Simulation summary

When the calcium iridium arsenide Ca₂Ir₃As (No. 166) is calculated with WC, the density of states within about 0.2 eV of the Fermi level is 0.530 states/eV per atom.
When GaClBr2 (P1) is calculated with rVV10, the volume is 26.9 Å³/atom.
When intermetallic MgCuZn₂ (No. 119) is calculated with DFT (PBEsol), the lowest optical phonon at the zone centre (negative if imaginary) is 114.0 cm⁻¹.
We ran r²SCAN+rVV10 on the potassium thallium indium iodide K₂TlInI₄ (No. 10) and found that its volume is 42.5 Å³/atom.
We ran DFT (PBEsol) on the zinc sulfide ZnS (No. 156) (+1.6% biaxial strain in the (0001) plane) and found that its calculated smallest direct gap is 1.988 eV. Experimentally, unstrained ZnS (zincblende, F-43m) has a band gap of 3.68 eV (300 K).
We ran r²SCAN+D3(BJ) on Ba₂SH₂ (No. 164) (at 6 GPa) and found that its lowest optical phonon at the zone centre (negative if imaginary) is 82.71 cm⁻¹, its mean electronic relative permittivity is 4.217, its long-wavelength refractive index (mean over directions) is 2.054 and its birefringence (extraordinary less ordinary index) is 0.009.
When the cesium sodium mercury fluoride Cs₂NaHgF₆ (No. 225) (at 4 GPa) is calculated with vdW-DF-C09 (remark: doubtful: the average over energy may be far from the value at the Fermi level itself, and can even change the other way), the density of states within about 0.2 eV of the Fermi level is 0.823 states/eV per atom.
When the lithium calcium arsenide LiCaAs (No. 187) is calculated with WC (remark: doubtful: the gap is so narrow that the bands may be inverted), the mean electron mass is 0.60 m_e.
We ran DFT (PBEsol) on Zn3S2Te (I-4m2) (+1.2% biaxial strain in the (001) plane) and found that its volume is 22.1 Å³/atom.
When ordered Mg₁.₅Zn₀.₅Cu (No. 65) is calculated with r2SCAN meta-GGA, the volume is 15.8 Å³/atom.
We ran r2SCAN meta-GGA on the scandium indium oxide Sc₇InO₁₂ (No. 6) and found that its density is 4.896 g/cm³, its mean distance to the nearest neighbour is 2.100 Å, its lattice constant a is 5.607 Å, its lattice constant b is 3.061 Å, its lattice constant c is 12.28 Å and its β of the conventional cell is 90.14 °.
When NaMnCl3 (R-3) (-3% biaxial strain in the (11-20) plane) is calculated with r2SCAN meta-GGA, the net moment is 1.00 μB/atom.